hydroxylated wurtzite ZnO(0001) surface with 5.6 OH per nm² in bridge sites, surface Zn atom (bonded to 4 O; 1.2 Å below the adsorbate-free surface's top heavy atom; one of 3 alike) beside the adsorbed product of the step O-H* + InMe3 → O-InMe2* + CH4, adsorbate coverage of 0.92 per nm² by r2SCAN on r2SCAN+rVV10 geometries (remark: the slab has an unscreened polarization field; the product may have lower forms) → ground-state Bader charge of Zn 1.29 e, q_Bader(Zn) with the core hole (hole charge included) 1.85 e, CLS_max − CLS_min for Zn 2p3/2 over like atoms (initial state) 0.29 eV
atomic F on the Ir(111) surface, 1.7 F atoms/nm², most stable site by rev-vdW-DF2 (remark: this method missed its lab check on pure metals) → adsorption energy (F taken from gaseous HF minus ½ H2, negative if exothermic) 0.22 eV
hydroxylated monoclinic ZrO2(-111) with 4.5 bridging OH/nm², reaction O-H* + O-Zr(NMe2)3* → (O)2Zr(NMe2)2* + HNMe2 (later ligand exchange; following O-H* + Zr(NMe2)4 → O-Zr(NMe2)3* + HNMe2; the grafted Zr is bonded to two O of the surface), 1.33 nm² surface cell by r2SCAN+rVV10 (remark: this method missed its lab check on barriers) → activation energy 1.20 eV, barrier for the back reaction of the adsorbed products 0.58 eV
amorphous In-Ga-Zn-O (In:Ga:Zn = 1:1:2), Ga atom (neighbours O at 1.77, 1.78 and 1.83 Å; nearest metal Ga at 2.90 Å; 2.96 Å from the defect) at an O vacancy (charge +2; the missing O was bonded to 1 In, 1 Ga and 2 Zn; nearest metals Zn at 2.4 Å, In at 2.5 Å, Zn at 2.7 Å, Zn at 2.9 Å and Ga at 3.0 Å) by LAK on r2SCAN geometries (remark: such values missed their lab check; a learned potential made the glass; includes a lasting rearrangement of the glass) → ⁷¹Ga quadrupolar coupling constant C_Q 62.0 MHz, η (EFG) 0.28
amorphous HfO2 surface bearing 6.7 OH groups per nm², reaction MoCl5 → MoCl4* + Cl* at a full inhibitor layer of (dimethylamino)trimethylsilane (bound by SiMe3(NMe2) + H* → SiC3H9* + C2H7N; 2.5 per nm²), less one molecule per cell,, 1.19 nm² supercell by HSE06-D3(BJ)//r2SCAN+rVV10 (remark: not checked against measurements; one patch of a glass that a learned potential made) → reaction energy before product desorption, relative to the separated reactants -1.34 eV
Nb-substituted 2H-WSe2 (P63/mmc, 2% of W replaced, N_Nb = 3.2×10²⁰ cm⁻³), layered crystal in bulk form, neutral dopant superlattice, r2SCAN+rVV10 cell parameters of the undoped host, SOC excluded by LAK on r2SCAN+rVV10 geometries (remark: not checked against measurements) → zone-folding-corrected Fermi velocity ratio vF(doped)/vF(undoped band) 0.97, band-unfolding weight on the Fermi surface 84 %, Nb-projected weight of the band at EF 5.1 %, band weight on replaced host atom (undoped, at FS) 1.4 %
Ta-substituted 2H-MoSe2 (P63/mmc, 4.17% of Mo replaced, N_Ta = 6.7×10²⁰ cm⁻³), layered crystal in bulk form, neutral dopant superlattice, r2SCAN+rVV10 cell parameters of the undoped host, SOC excluded by r2SCAN on r2SCAN+rVV10 geometries (remark: not checked against measurements) → calculated undoped band-gap energy Eg0 0.998 eV
underdense amorphous InGaZnO4 of density 5.53 g/cm³, O atom (bonded to 1 In, 1 Ga and 1 Zn; to 2 In, 1 Ga and 1 Zn without the defect; 3.93 Å from the defect) at interstitial H (charge +1; as a hydroxyl; nearest metals Zn at 2.4 Å, Zn at 2.5 Å, Zn at 2.7 Å, In at 3.1 Å and Ga at 3.4 Å) by LAK on r2SCAN geometries (remark: such values missed their lab check; a learned potential made the glass; includes a lasting rearrangement of the glass) → ¹⁷O C_Q -3.93 MHz
gaseous ZrCl4, name: zirconium tetrachloride by ωB97M-V//ωB97X-D3(BJ) → vertical ionization energy 11.99 eV
S-site Y in free-standing 2H-MoS2 single layer by r2SCAN+rVV10 with spin–orbit coupling (remark: such values missed their lab check) → E(+1/0) - E_VBM 0.40 eV, E_CBM - E(+1/0) 1.33 eV, (+1/0) transition level referenced to vacuum -5.73 eV, E(0/−1) - E_VBM 1.46 eV, E_CBM - E(0/−1) 0.27 eV, (0/-1) transition level referenced to vacuum -4.67 eV
nitrogen substituting for oxygen in amorphous indium gallium oxide with In:Ga = 1:1, on a threefold O site with Ga (1.84, 1.84 Å) and In (2.18 Å) neighbors in the defect-free host, Fermi energy at the conduction band edge, with respect to ½N2 and ½O2 by r²SCAN (remark: a learned potential made the glass; not checked against measurements, and a related check on crystals missed; one site in one model) → E_form, charge state -1 4.34 eV
HfO2 + 6.25 at.% Ba (cation basis), orthorhombic Pbca, antipolar, with 3.12% of O sites empty to balance the dopant charge, fully relaxed Hf30Ba2O62 supercell, one special quasi-random structure by r²SCAN (remark: not checked against measurements) → smallest of the three pseudocubic lattice parameters 5.007 Å, intermediate pseudocubic lattice constant 5.127 Å, length of the longest pseudocubic cell edge 5.278 Å
titanium dichloride (TiCl2) (R3m) by r2SCAN+rVV10//rev-vdW-DF2 (remark: not checked against measurements) → harmonic formation enthalpy at 298 K relative to solid Ti and gaseous Cl2 at 1 bar -1.858 eV per atom
gaseous HfCl2I, name: dichloroiodohafnium by PBE0-D3(BJ)//ωB97X-D3(BJ) (remark: not checked against measurements; probably a little low, as the bonds to iodine come out too short) → vertical electron affinity EA_v 1.19 eV, VDE of the anion 1.32 eV
splitting of the silicon–hydrogen bond of SiH2(GeH3)–H (a cluster mimicking SiGe) by HF dissolved in water, extra explicit waters: 3, etchant: 1 M, mechanism: associative by LC-ωPBE-D3(BJ)/SMD//B3LYP-D4 (remark: this method missed its lab check; the change with temperature is unreliable) → log₁₀(k_TST/s⁻¹) per bond (80 °C, [etchant] = 1 M) -0.7
gas-phase fragmentation [NiOCl]⁺ (rearranged structure) → Cl⁺ + NiO by ωB97M-V//ωB97X-D3(BJ) (remark: not checked against measurements; unsure, as CCSD(T) disagrees; spin-contaminated; lacks the spin-orbit correction) → dissociation energy at 0 K 6.18 eV
monoclinic (P21/c) HfO2 with Al on 12.5% of the cation sites and compensating vacancies on 3.12% of the O sites, clamped to the polar phase's (111) plane at -2% biaxial strain, in its own lowest orientation, one quasi-random Hf28Al4O62 cell by r2SCAN+rVV10 (remark: not checked against measurements) → smallest of the three pseudocubic lattice parameters 5.015 Å, intermediate pseudocubic lattice constant 5.086 Å, length of the longest pseudocubic cell edge 5.304 Å
an N vacancy near the interface of Si4O5N2 on Si(001), 0.1 Å into the amorphous Si4O5N2 from interface 2, at a site bonded to 3 Si by HSE06 (remark: one site in one model; a metastable level; the defect moves or rebonds away from this site; includes a wider rearrangement of the stack; this method missed its lab check) → defect level (0/-1) above EV of silicon 0.72 eV, trap depth below the Si conduction band, 0/-1 transition 0.40 eV, Fermi level above the amorphous Si4O5N2 VBM at which charge states 0 and -1 have equal formation energy 2.94 eV, energy from the 0/-1 transition level up to the amorphous Si4O5N2 CBM 3.06 eV
pristine Cu(111), band of the S-C stretch of CH2 bonded to C and S (mixed with the skeletal bend at CH2 bonded to C and S; one mode per cell) at the reacting site after the step EtSH → SEt* + H* (EtSH dissociates at a bond to H), cell area 0.9 nm² by rev-vdW-DF2 (remark: such values missed their lab check in r2SCAN+rVV10; the product may have lower forms) → harmonic vibrational wavenumber ν̃ 583 cm^-1
an interstitial O2 molecule in amorphous Ga-Zn oxide (Ga:Zn = 1:5), at a site beside a void where it rests at charge 0 as a triplet O2 molecule, with O bonded to no metal, and O bonded to Zn at 2.47 Å by r²SCAN (remark: a learned potential made the glass; not checked against measurements, and a related check on crystals missed; one site in one model) → E_CBM - E(0/−1) 0.53 eV
amorphous WO3 with 4.1 OH per nm² (a model of tungsten's native oxide), reaction O-H* + MoCl5 → O-MoCl4* + HCl, 1.46 nm² cell, gas at 10 Pa by transition-state theory on optB88-vdW//r2SCAN+rVV10 (remark: r2SCAN+rVV10 missed its lab check on sticking probabilities; a lower path may exist; one patch of a glass that a learned potential made) → Ea(from adsorbed state, 250 °C) in the Arrhenius rate law 1.03 eV, log10(k/s⁻¹) from the adsorbed state at 250 °C 3.9, log10(k_−1/s⁻¹) for the reverse step at 250 °C 12.1, base-10 logarithm of the reactive sticking coefficient, 250 °C -1.9
H-elimination step cyclo[C(CHCH2)CHCHCHCHCH]* → cyclo[C(CHCH)CHCHCHCHCH]* + H* on an Mo(110) slab by harmonic transition-state theory on r2SCAN+rVV10//rev-vdW-DF2 (remark: the same calculation in rev-vdW-DF2 missed its lab check on barriers) → log10 of the forward rate constant in s⁻¹ at 200 °C 7.3, log10 of the forward rate constant in s⁻¹ at 300 °C 8.4, log10 of the forward rate constant in s⁻¹ at 400 °C 9.1, log10 of the reverse rate coefficient in s⁻¹ per surface site at 300 °C, for unit coverages of the reacting species 4.2, log10 of the reaction probability per gas-surface collision at 300 °C 0.0
isolated neutral Y–Re atom pair, lowest-energy state found, classical scattering from the repulsive branch, Re incident on Y at rest, as a function of laboratory energy by scalar-relativistic r2SCAN (remark: not checked against measurements) → nuclear stopping cross section per target atom at a projectile energy of 309 eV 650 eV Å², nuclear stopping cross section per target atom at a projectile energy of 928 eV 1310 eV Å², nuclear stopping cross section per target atom at a projectile energy of 3094 eV 2550 eV Å², nuclear stopping cross section per target atom at a projectile energy of 9283 eV 4240 eV Å²
oxygen vacancy (V_O) in amorphous indium zinc oxide with In:Zn = 1:5, sample #4, 150 atoms by HSE06 + transition-state theory with r2SCAN prefactors (remark: a learned potential made the glass; not checked against measurements; the highest saddle's energy is only estimated) → Ea of defect diffusion in charge state +2, 100–400 °C 1.21 eV, log10 of the Arrhenius prefactor of the diffusivity in cm²/s for charge +2 between 100 and 400 °C -0.9